When PtNiCu6 (#123) is calculated with PBEsol, the volume is 11.7 Å³ per atom.
We ran HSE06 on Mg2CoSn (#194) (-2% [11-20] uniaxial strain) and found that its volume is 17.8 Å³ per atom.
When CaLaIr (I4mm) is calculated with MACE-MPA-0 (machine-learned potential), the volume is 28.9 Å³ per atom.
We ran WC on Sc6Al2CO (#225) and found that its volume is 17.0 Å³ per atom.
When Sn3Si4Ge2C3 (#8) is calculated with SG4, the volume is 18.2 Å³ per atom.
We ran r2SCAN on FeRhAl2 (P4/mmm) and found that its magnetic moment is 0.10 μB per atom.
When Mg2SnS3O (Cm) is calculated with r2SCAN, the volume is 21.5 Å³ per atom.
We ran HSE12s on WSbO4 (#30) and found that its volume is 15.3 Å³ per atom.
When MoPt2-type VPt2 (+2% equibiaxial strain in (001)) is calculated with WC (remark: without LO-TO splitting), the highest zone-center phonon is 204 cm⁻¹.
We ran HSE06 on BaBO3 (P1) (at 1.5 GPa) and found that its computed smallest direct gap is 5.810 eV.
When NiPtPd8Bi2 (#12) is calculated with PBEsol, the lowest optical phonon at the zone centre (negative if imaginary) is 71.29 cm⁻¹.
When silver(I) iodide (AgI) (#67) is calculated with HSE06+D3(BJ), the lowest optical phonon at the zone centre (negative if imaginary) is -37.04 cm⁻¹.
We ran LDA on Sr5MgN2Sb2 (#139) and found that its formation energy is -1.07 eV per atom.
We ran WC on YPdAs (#186) and found that its density of states within about 0.2 eV of the Fermi level is 0.168 states/eV per atom.
When CuAgAl2Te4 (I-4) is calculated with PBEsol, the formation energy is -0.29 eV per atom.
When Ta2CrIr (#123) (-3.6% equibiaxial strain in (001)) is calculated with HSE06, the lowest optical phonon at the zone centre (negative if imaginary) is 112.0 cm⁻¹.
When TiZr2S2Se4 (#12) (+1.5% equibiaxial strain in (010)) is calculated with rVV10, the longest distance from Zr to its first shell of neighbours is 2.722 Å and the strain normal to the (010) plane is -0.459 %.
When Cs3K2AuSb2 (#166) is calculated with PBEsol, the electron effective mass is 0.20 electron masses.
We ran r2SCAN on Al2PAs (P-4m2) (-2% biaxial strain in the (110) plane) and found that its lattice constant a is 3.940 Å, its lattice constant c is 10.92 Å, its density is 3.135 g/cm³, its mean distance to the nearest neighbour is 2.390 Å, its shortest distance from Al to its first shell of neighbours is 2.369 Å and its longest distance from Al to its first shell of neighbours is 2.425 Å.
We ran MACE-MPA-0 (machine-learned potential) on TaNb6Au (Pm-3) and found that its longitudinal speed of sound in a polycrystal is 4.810 km/s, its transverse speed of sound in a polycrystal is 2.353 km/s and its elastic Debye temperature is 298.9 K.
When ZrCr2 (Fd-3m) (on the lattice of TaCr2) is calculated with r2SCAN (remark: without LO-TO splitting), the highest zone-center phonon is 405 cm⁻¹.
When MgCd2HgSe4 (#25) is calculated with HSE06, the computed smallest direct gap is 1.436 eV.
When Ag3Sb (#59) is calculated with PBEsol, the density of states within about 0.2 eV of the Fermi level is 0.229 states/eV per atom.
When AsTe2 (C2/m) (+3% shear strain between [001] and [010]) is calculated with HSE06, the computed band gap is 0.00 eV.
When Mg2Zn2Se3S (#5) is calculated with r2SCAN, the formation energy is -1.18 eV per atom.
We ran SevenNet-l3i5 (machine-learned potential) on KLi2VO4 (I-42m) and found that its shear modulus (Hill average) is 26.69 GPa, its Young's modulus (Hill average) is 68.14 GPa, its elastic constant C11 is 99.58 GPa, its elastic constant C12 is 41.73 GPa, its elastic constant C13 is 32.83 GPa and its elastic constant C33 is 60.56 GPa.
We ran PBEsol on NbTiMoS6 (#156) and found that its density of states within about 0.2 eV of the Fermi level is 0.447 states/eV per atom.
We ran PET-OMAD-S (machine-learned potential) on AgSn2 (Fm-3m) (-1.6% biaxial strain in the (111) plane) and found that its volume is 24.6 Å³ per atom.
When W5Pt (#65) is calculated with HSE06, the volume is 15.7 Å³ per atom.
When NaCuS (#194) is calculated with vdW-DF2, the formation energy is -0.84 eV per atom.
When CaZn2SO6 (R-3) is calculated with PBEsol, the shear modulus (Hill average) is 60.45 GPa, the Young's modulus (Hill average) is 154.7 GPa, the Poisson's ratio (Hill average) is 0.280, the longitudinal speed of sound in a polycrystal is 6.617 km/s and the transverse speed of sound in a polycrystal is 3.659 km/s.
We ran PET-OMat-S (machine-learned potential) on SrAg2GeS2Se2 (#5) and found that its volume is 24.9 Å³ per atom.